DFT results

V2TaNbSe8 (C2/m) by DFT (PBEsol) => DOS within ~0.4 eV of E_F 0.757 states/eV per atom
GeCSi2O8 (C2) by MS2 (remark: doubtful: it includes the strain energy of another functional's geometry) => formation enthalpy -1.91 eV per atom
KBiSn2O6 (C2/m) by MACE-MPA-0 (machine-learned potential) => wavenumber of the lowest-lying optical phonon at the Brillouin zone centre (negative if imaginary) -76.04 1/cm
Ga2CS (R3m), -1% uniaxial strain along [0001] by DFT (PBEsol) => wavenumber of the lowest-lying optical phonon at the Brillouin zone centre (negative if imaginary) 97.55 1/cm
MgZn3O4 (Cm), biaxial ε_∥ = -3%, (100) plane by rigid-ion Morse (force field) => cell volume per atom 11.5 Å³ per atom
W3Ni2 (I4/mmm) by DFT (PBE) => density ρ 15.85 g/cc, nearest-neighbor distance averaged over all atoms 2.589 Å, cell length a 3.155 Å, unit cell dimension c 14.09 Å, average of the 12 shortest interatomic distances from the W site 2.796 Å
OsFe2Pt (P4/mmm) by DFT (PBEsol) => density ρ 16.04 g/cc, nearest-neighbor distance averaged over all atoms 2.597 Å, cell length a 3.827 Å, unit cell dimension c 3.513 Å, average of the 12 shortest interatomic distances from the Os site 2.634 Å
Sn6SSe3Te2 (P3m1) by DFT (PBEsol) => cell volume per atom 27.3 Å³ per atom
Ga4PAs3 (P3m1) by DFT (PBE) => cell volume per atom 23.0 Å³ per atom
Cd2SeTe (R-3m) by TPSS (remark: doubtful: it includes the strain energy of another functional's geometry) => formation enthalpy -0.38 eV per atom
SrEuAl8 (Cmmm), -3% biaxial strain in the (001) plane by DFT (PBE) => cell volume per atom 21.0 Å³ per atom
TiSeS (Imma) by DFT (PBE) => cell volume per atom 21.4 Å³ per atom
NiZnSi2O6 (C2/c) by r2SCAN meta-GGA => net magnetization 0.20 μ_B/atom
HfTiV2O8 (Pm) by PET-OMat-S (machine-learned potential) => cell volume per atom 17.7 Å³ per atom
BaSb2Te4, 2D sheet by vdW-DF => E_vac − E_VBM 5.53 eV
Zn3SSeTe (P3m1), biaxial ε_∥ = -0.5%, (0001) plane by DFT (PBEsol) => cell length a 4.008 Å, unit cell dimension c 9.902 Å, density ρ 5.242 g/cc, nearest-neighbor distance averaged over all atoms 2.407 Å, d_min(Te–first shell) 2.546 Å, first-shell Te bond distance (max.) 2.621 Å